## ferroelectric orthorhombic HfO$_2$, hydrogen-carbon pair (H$_\text{i}$–C$_\text{O}$), charge 0, spin 1/2, on the O site with 3 Hf at a mean 2.10 Å, about C1 symmetry, nucleus: H with 1 C at 1.10 Å and 3 Hf at 2.41 to 2.55 Å, part of the defect, 1.1 Å from the atom with the most spin
PBEsol on HSE06 geometries results
remark: this charge is never the stable one; the electron may be partly the host's own
isotropic ¹H hyperfine coupling a: -11.6 MHz
axial ¹H hyperfine coupling b (A∥ = a + 2b): -14.5 MHz
net spin on the atom (in its Voronoi cell): 0.054 electrons